CoPd$_5$Ge$_3$ (P$\bar{6}$2m, no. 189), double counting: fixed, bands: pbesol, kelvin: 600; PBEsol+DMFT at 600 K with a fixed double counting, paramagnetic; E$_g$ (DMFT, paramagnetic): 0.0 eV; correlation-induced mass enhancement calculated with DMFT: 1.89; DMFT-calculated electronic heat capacity coefficient per f.u.: 32.8 mJ/(mol K²); maximum persistent local magnetic moment along one axis in the paramagnetic state (DMFT): 0.77 μB; largest instantaneous local magnetic moment along one axis from DMFT: 1.51 μB
C15 TiFe$_2$; PBEsol+DMFT at 600 K with a fixed double counting, paramagnetic; E$_g$ (DMFT, paramagnetic): 0.0 eV; correlation-induced mass enhancement calculated with DMFT: 1.95; DMFT-calculated electronic heat capacity coefficient per f.u.: 30.3 mJ/(mol K²); largest instantaneous local magnetic moment along one axis from DMFT: 1.98 μB; maximum persistent local magnetic moment along one axis in the paramagnetic state (DMFT): 0.82 μB
orthorhombic Mn$_2$B (Fddd, no. 70), j: 1.15, double counting: fixed, bands: r2scan, kelvin: 600; r²SCAN+DMFT at 600 K with J = 1.15 eV and a fixed double counting, paramagnetic; E$_g$ (DMFT, paramagnetic): 0.0 eV; maximum persistent local magnetic moment along one axis in the paramagnetic state (DMFT): 1.64 μB; largest instantaneous local magnetic moment along one axis from DMFT: 2.65 μB; vs experimental value: Mn2B (phase not stated): band gap 0 eV (a metal, no gap)
Co$_2$Ti$_3$N$_3$ (I4/mmm, no. 139), double counting: fixed, bands: r2scan, kelvin: 600; r²SCAN+DMFT at 600 K with a fixed double counting, paramagnetic; E$_g$ (DMFT, paramagnetic): 0.0 eV; maximum persistent local magnetic moment along one axis in the paramagnetic state (DMFT): 1.05 μB; largest instantaneous local magnetic moment along one axis from DMFT: 1.65 μB
CMnRe3 (P63mc), double counting: fixed, bands: r2scan, kelvin: 600; r²SCAN+DMFT at 600 K with a fixed double counting, paramagnetic; E$_g$ (DMFT, paramagnetic): 0.0 eV; long-time μ$_{loc}$ (DMFT): 1.25 μB; DMFT local moment μ$_{loc}$ (instantaneous): 2.46 μB
LuYRh$_8$B$_8$ (P$\bar{4}$m2, no. 115); PBEsol+DMFT at 600 K with a fixed double counting, paramagnetic; E$_g$ (DMFT, paramagnetic): 0.0 eV; correlation-induced mass enhancement calculated with DMFT: 1.07; DMFT-calculated electronic heat capacity coefficient per f.u.: 21.9 mJ/(mol K²); largest instantaneous local magnetic moment along one axis from DMFT: 1.27 μB; maximum persistent local magnetic moment along one axis in the paramagnetic state (DMFT): 0.04 μB
Co$_4$RhGa$_8$ (P4/mmm, no. 123), double counting: fixed, kelvin: 600; r²SCAN+DMFT at 600 K with a fixed double counting, paramagnetic; E$_g$ (DMFT, paramagnetic): 0.0 eV; correlation-induced mass enhancement calculated with DMFT: 1.45; maximum persistent local magnetic moment along one axis in the paramagnetic state (DMFT): 0.30 μB
CoNi$_3$Si$_8$ (Pm$\bar{3}$m, no. 221); PBEsol+DMFT at 600 K with a fixed double counting, paramagnetic; E$_g$ (DMFT, paramagnetic): 0.0 eV; correlation-induced mass enhancement calculated with DMFT: 1.08; DMFT-calculated electronic heat capacity coefficient per f.u.: 5.2 mJ/(mol K²); largest instantaneous local magnetic moment along one axis from DMFT: 1.28 μB; maximum persistent local magnetic moment along one axis in the paramagnetic state (DMFT): 0.03 μB